Crystal & Space group & System & Method & Remark & Result \\
\hline
hydroxylated monoclinic HfO2(001), with 7.6 bridging OH per nm², after adding 7.6 HF per nm² & - & one impact of a neutral 25 eV Ar atom, incident along the normal, on a line that passes 1.80 Å from H 0.1 Å above the top and 0.96 Å from F 0.9 Å below the top, slab at 0 K, depths below the host's highest atom, negative above it & r2SCAN molecular dynamics & the total energy wasn't well conserved; one trajectory, not a mean & gain in potential energy (at 1.2 fs) -0.05 eV; gain in potential energy (at 7.1 fs) 0.06 eV; gain in potential energy (at 13 fs) 0.99 eV; gain in potential energy (at 19 fs) 5.28 eV; gain in potential energy (at 22.8 fs) 9.13 eV; gain in potential energy (at 27.1 fs) 9.36 eV \\
diamond cubic Si & - & sodium–gold complex (Na$_{\mathrm{i}}$–Au$_{\mathrm{Si}}$), charge -1, spin 1/2, about C1 symmetry, nucleus: Si with 3 Si at 2.34 to 2.42 Å, 1 Au at 2.50 Å and 1 Na at 2.77 Å, with the most spin & r2SCAN on HSE06 geometries & - & net spin on the atom (in its Voronoi cell) 0.262 electrons \\
a Si dangling bond (backed by two Si and one O) with added H near the interface of Al-doped HfO2/SiO2 on Si(001) & - & 0.5 Å into the Si from interface 4, the lower (001) face of Si against SiO2 & HISS & one site in one model; a lower structure may be missing; the same calculation in HSE06 missed its lab check & passivation reaction energy (negative if exothermic) exchanging atoms with H2 molecules (Fermi level at mid-gap of Si) -1.45 eV \\
H loss from Ru(C$_6$H$_6$)(chd)* to give Ru(cyclo[CCHCHCHCHCH])(chd)*, with H left adsorbed, on Ru(0001) already covered by 7.5 adsorbed CO per nm² & - & 1.59 nm² cell, chd: 1,3-cyclohexadiene & rev-vdW-DF2 & - & C-H distance in the transition state (breaking bond) 1.60 Å; magnitude of the transition state's imaginary frequency (rigid slab) 734 cm-1; net Bader charge on the adsorbate in the transition state 0.20 e; zero-point correction to the forward barrier -0.17 eV \\
elementary step C$_2$H$_4$* → CH$_2$CH* + H* on the Al/Cu-terminated η2-CuAl(001) surface, with cell axes ordered b < c < a & - & - & rev-vdW-DF2 & not checked against measurements & reaction energy (each species adsorbed separately) 0.82 eV \\
alpha-GaN & - & hydrogen–lithium complex (H$_{\mathrm{i}}$–Li$_{\mathrm{Ga}}$), charge 0, spin 1/2, about Cs symmetry & PBEsol on HSE06 geometries & - & net spin on all the Ga atoms 0.00 electrons; net spin on all the H atoms 0.00 electrons; net spin on all the Li atoms 0.02 electrons; net spin on all the N atoms 0.97 electrons \\
Sc_Hf point defect close to the interface of amorphous HfO$_2$ on amorphous InGaZn$_4$O$_7$ & - & 0.7 Å into the amorphous HfO2 from interface 1, at a site bonded to 5 O & TASK & one site in one model; a metastable level in HSE06; involves a charge at which the stack's own anions bond to each other; the same calculation in HSE06 missed its lab check & transition level above valence band of amorphous InGaZn4O7 (+1/0) 0.48 eV \\
(101) surface of α-cristobalite SiO$_2$ with 4.9 Q³ silanols/nm² & - & band of the Mo-O stretch of O bonded to Mo (mixed with the Si-O stretch of O bonded to Mo and Si; the higher in wavenumber of 2 such; one mode per cell) at the reacting site after the step O-MoOCl3* + H → O-MoOCl2* + HCl (earlier: MoOCl4 binds at O-H and loses Cl as HCl), 1.6 nm² cell & PBEsol & such values missed their lab check in r2SCAN+rVV10; the product may have lower forms & harmonic wavenumber 1032 cm-1 \\
CH$_3$CH$_2$OH on acac-precovered Ir(111) (3.1 acac/nm²) & - & 1.61 nm² cell, acac: acetylacetonate & optB88-vdW//rev-vdW-DF2 & the same calculation in rev-vdW-DF2 missed its lab check on clean surfaces; the layer has a lower arrangement that the search missed; the search may have missed a lower arrangement of the layer & adsorption energy (negative if bound) -0.48 eV \\
Mn on Mo's site beside an adatom of H in free-standing monolayer 2H-MoTe2 & - & - & dielectric-dependent range-separated hybrid r2SCAN & - & most stable charge with Fermi level in mid gap 0.00 e; highest stable charge 1 e; lowest stable charge -1 e \\
amorphous In-Zn mixed oxide with a molar In-to-Zn ratio of 1:1 & - & O atom (bonded to 2 In and 2 Zn; 2.68 Å from the defect) at an O vacancy holding two H (charge +2; as one H on metal and a hydroxyl; the missing O was bonded to 2 In and 2 Zn; nearest metals Zn at 1.9 Å, In at 2.1 Å, Zn at 2.6 Å, In at 3.0 Å and In at 3.6 Å) & r²SCAN & not checked against measurements; a learned potential made the glass; without the cell's charged background, about 0.2 eV higher per unit of positive charge; with the core hole its sign may differ & initial-state O 1s binding-energy shift (relative to its element's mean in the defect-free film) 0.26 eV; initial-state O 1s binding-energy shift (relative to the same atom without the defect) 0.04 eV \\
exchange reaction Si(CH$_2$CH$_3$)$_2$(CH$_3$)$_2$(g) + Zn(C$_2$H$_5$)$_2$(g) → Si(CH$_2$CH$_3$)$_3$(CH$_3$)(g) + Zn(C$_2$H$_5$)(CH$_3$)(g) & - & - & transition-state theory with Eckart tunneling on ωB97M-V//ωB97X-D3(BJ) & not checked against measurements & log10 of the reaction probability per collision (100 °C, high-pressure limit) -37.5; log10 of the reaction probability per collision (200 °C, high-pressure limit) -31.1; log10 of the reaction probability per collision (300 °C, high-pressure limit) -27.0; log10 of the reaction probability per collision (400 °C, high-pressure limit) -24.0 \\
RuO$_2$ & P4$_2$/mnm & rutile-type structure, in tension along [110], other stresses relaxed & r²SCAN & run without spin, though a magnetic state lies lower at the highest stress; past the first instability in r2SCAN & shortest Ru-O distance (among the unstrained crystal's neighbours, at the highest stress) 1.93 Å; longest Ru-O distance (among the unstrained crystal's neighbours, at the highest stress) 2.06 Å \\
the gas-phase protolysis SiH(CH3)(NH2)2 + NH3 → SiH(NH2)3 + CH4 & - & - & ωB97M-V//ωB97X-D3(BJ) & this method missed its lab check on activation energies & activation enthalpy at 298 K (from separated reactants, singlet path) 162.8 kJ/mol \\
CH$_3$OH* dissociation to CH$_2$OH* and H* on the Rh(111) surface at a Cp precoverage of 1.9 nm⁻² & - & 1.57 nm² cell & rev-vdW-DF2 & not checked against measurements & reaction energy (each species adsorbed separately) -0.10 eV \\
decomposition of chemisorbed or physisorbed CH$_3$O to surface-bound CH$_3$ and O on Co/Si-terminated CoSi$_2$(110) & - & - & harmonic transition-state theory on optB88-vdW//rev-vdW-DF2 & the same calculation in rev-vdW-DF2 missed its lab check on barriers & log10 of the forward rate constant in s⁻¹ (200 °C) 2.3; log10 of the forward rate constant in s⁻¹ (300 °C) 4.4; log10 of the forward rate constant in s⁻¹ (400 °C) 5.9; log10 of the backward rate constant in s⁻¹ (300 °C, per site at unit coverages) -4.5 \\
aqueous cleavage of the Al-O bond of [Al(OH)3-OSi(OH)3]⁻ (a cluster model of a silicate of Al) by H2O2 (keeping its O-O bond) & - & 3 further explicit waters, etchant at 1 mol/L, a path on which the metal first binds the new group & ωB97M-V/SMD//B3LYP-D4 & this method missed its lab check; includes the metal's uptake of water; the metal may hold too few waters; forms with a further bridge, which can be much lower, were left out & electronic energy of the first transition state relative to the separated reactants (Al-O forms and H transfer) -4.4 kJ/mol \\
reaction MoO2Br2(g) + 5/3 BH3(g) → Mo(s) + 2/3 BBr3(g) + BH2OH(g) + H2O(g) & - & - & optB88-vdW//rev-vdW-DF2 & this method missed its lab check, putting depositions too far uphill & electronic reaction energy -1.88 eV; reaction free energy with each gas at 1 bar (200 °C) -1.57 eV; reaction free energy with each gas at 1 bar (300 °C) -1.55 eV; reaction free energy with each gas at 1 bar (400 °C) -1.54 eV \\
bare θ-TaN(0001), ending in Ta & - & O atom (bonded to 3 Ta of the surface; one of 4 alike) of reacted RuO4 (split into Ru (on Ta) and 4 × O (on Ta)), coverage 1.12 per nm² & PBEsol ΔSCF on r2SCAN+rVV10 geometries & not checked against measurements; the surface is metastable, as it has a lower form; other products may be lower & core-level O 1s binding-energy shift (relative to O bonded to Ru in gaseous RuO4, after adding the adsorbate-free surface's work function) -3.54 eV \\
amorphous In-Ga oxide (In:Ga = 1:5) & - & Ga atom (bonded to 4 O; 3.70 Å from the defect) at an O vacancy (charge +2; the missing O was bonded to 1 In and 2 Ga; nearest metals Ga at 2.1 Å, In at 2.3 Å, Ga at 3.1 Å, Ga at 3.5 Å and In at 3.6 Å) & LAK on r2SCAN geometries & such values missed their lab check; a learned potential made the glass & quadrupole coupling C_Q of ⁷¹Ga 30.8 MHz \\
Al$_2$SbAs & P$\bar{4}$m2 & silicon interstitial (Si$_{\mathrm{i}}$), an ordered alloy & HSE06 & a lower state may be missing; spin-orbit coupling matters here, and is left out; this method missed its lab check & transition level above valence band (+2/0) 0.90 eV; transition level below conduction band (+2/0) 0.44 eV \\
zinc-blende SiGe & - & substitutional iridium impurity at the silicon site (Ir$_{\mathrm{Si}}$), an ordered alloy, net spin 0 μB at charge +1 and 1 μB at charge 0 & HISS + one-dimensional multiphonon theory with HSE06 coupling & from an extrapolated curve; other routes probably dominate; such values missed their lab check badly, and real capture can be far faster & direct multiphonon capture cross-section at 300 K (electron capture at charge +1) 3.4e-23 cm²; direct multiphonon capture cross-section at 300 K (hole capture at charge 0) 1.1e-21 cm² \\
Ga$_2$O$_3$ in the amorphous state & - & O atom (neighbours Ga at 1.85 Å (which has 4 O), Ga at 1.85 Å (5 O), Ga at 2.06 Å (4 O); 2.12 Å from the defect) at an O vacancy holding two H (charge 0; as two H on metals; the missing O was bonded to 3 Ga; nearest metals Ga at 1.6 Å, Ga at 2.0 Å, Ga at 2.1 Å, Ga at 3.0 Å and Ga at 3.6 Å) & r²SCAN & such values missed their lab check; a learned potential made the glass & quadrupole coupling C_Q of ¹⁷O 4.47 MHz; field-gradient asymmetry η 0.41 \\
one additional S atom incorporated in an amorphous Ru$_{50}$Ta$_{50}$ matrix & - & mean over cells, most stable site half filled in equilibrium with ideal triplet S2 gas & RPBE on rescaled r2SCAN geometries & not checked against measurements; a learned potential made the glass & log10 of the gas pressure in bar (25 °C) -39.8; log10 of the gas pressure in bar (100 °C) -29.7; log10 of the gas pressure in bar (400 °C) -12.1 \\